First-principles data

BaCuPF (space group P4/nmm)
functional: PBEsol
c33: 97.09 GPa
c44: 44.84 GPa
Poisson's ratio (Hill): 0.281
isotropic aggregate V_P: 4.613 km/s
polycrystalline transverse sound velocity: 2.546 km/s
θ_D^el: 318.4 K

CdPbTeO6 (space group P312)
functional: PBEsol
c33: 114.5 GPa
c44: 27.79 GPa
Poisson's ratio (Hill): 0.342
isotropic aggregate V_P: 4.634 km/s
polycrystalline transverse sound velocity: 2.270 km/s
θ_D^el: 319.1 K

Sc2Te (space group P4/nmm)
functional: PBEsol
c33: 74.80 GPa
c44: 46.44 GPa
Poisson's ratio (Hill): 0.250
isotropic aggregate V_P: 4.738 km/s
polycrystalline transverse sound velocity: 2.735 km/s
θ_D^el: 311.4 K

TaNb2Al (space group P4/mmm)
functional: PBEsol
c33: 268.7 GPa
c44: 71.47 GPa
direction-averaged ω_p: 4.117 eV
intraband plasma energy for polarisation parallel to the basal plane: 3.978 eV
c-axis unscreened plasma energy: 4.381 eV
⟨ρλ⟩ (orientational average): 12.85 10⁻¹⁶ Ω m²

Sr2Cu2GeSi (space group P4mm)
functional: PBEsol
c33: 52.27 GPa
c44: 31.63 GPa
direction-averaged ω_p: 4.008 eV
intraband plasma energy for polarisation parallel to the basal plane: 4.752 eV
c-axis unscreened plasma energy: 1.739 eV
⟨ρλ⟩ (orientational average): 16.64 10⁻¹⁶ Ω m²

LaAl2Sb (space group P4/mmm)
functional: PBEsol
c33: 101.2 GPa
c44: 42.47 GPa
Poisson's ratio (Hill): 0.269
isotropic aggregate V_P: 4.496 km/s
polycrystalline transverse sound velocity: 2.528 km/s
θ_D^el: 293.5 K

AgCuTl2Se4 (space group I-42m)
functional: PBEsol
c33: 60.92 GPa
c44: 22.96 GPa
frequency of the highest optical mode at Γ in the computed cell: 195.9 1/cm
Poisson's ratio (Hill): 0.369
isotropic aggregate V_P: 3.242 km/s
polycrystalline transverse sound velocity: 1.478 km/s

MgLaPd2Ge2 (space group P-3m1)
functional: PBEsol
c33: 141.2 GPa
c44: 44.45 GPa
direction-averaged ω_p: 4.810 eV
intraband plasma energy for polarisation parallel to the basal plane: 5.119 eV
c-axis unscreened plasma energy: 4.125 eV
⟨ρλ⟩ (orientational average): 12.30 10⁻¹⁶ Ω m²

CaNiZnAl2 (space group I4mm)
functional: HSE06
c33: 94.51 GPa
c44: 34.33 GPa
Poisson's ratio (Hill): 0.346
isotropic aggregate V_P: 5.080 km/s
polycrystalline transverse sound velocity: 2.462 km/s
θ_D^el: 312.7 K

Ti6ZnSn2 (space group P-62m)
functional: PBEsol
c33: 137.3 GPa
c44: 78.55 GPa
Poisson's ratio (Hill): 0.299
isotropic aggregate V_P: 5.619 km/s
polycrystalline transverse sound velocity: 3.007 km/s
θ_D^el: 384.4 K

SrTiP2O8 (space group P-3)
functional: HSE06
c33: 76.85 GPa
c44: 19.79 GPa
Poisson's ratio (Hill): 0.295
isotropic aggregate V_P: 4.639 km/s
polycrystalline transverse sound velocity: 2.500 km/s
θ_D^el: 354.4 K

Sc2AgSi2 (space group P4/mbm)
functional: PBEsol
c33: 166.9 GPa
c44: 92.61 GPa
Poisson's ratio (Hill): 0.237
isotropic aggregate V_P: 6.427 km/s
polycrystalline transverse sound velocity: 3.772 km/s
θ_D^el: 481.5 K

V3Se2 (space group I4/mmm)
functional: r2SCAN+D3(BJ)
c33: 78.87 GPa
c44: 16.59 GPa
Poisson's ratio (Hill): 0.254

TiNiGe (space group P-62m)
functional: HSE06
c33: 258.3 GPa
c44: 119.2 GPa
frequency of the highest optical mode at Γ in the computed cell: 318.3 1/cm
Poisson's ratio (Hill): 0.289
isotropic aggregate V_P: 6.290 km/s
polycrystalline transverse sound velocity: 3.425 km/s

CaRhAlSi2 (space group I-4m2)
functional: PBEsol
c33: 233.2 GPa
c44: 76.19 GPa
Poisson's ratio (Hill): 0.262
isotropic aggregate V_P: 6.677 km/s
polycrystalline transverse sound velocity: 3.792 km/s
θ_D^el: 491.6 K

BaB2HfO6 (space group R-3)
functional: PBEsol
c33: 87.28 GPa
c44: 23.77 GPa
Poisson's ratio (Hill): 0.319
isotropic aggregate V_P: 5.215 km/s
polycrystalline transverse sound velocity: 2.688 km/s
θ_D^el: 382.4 K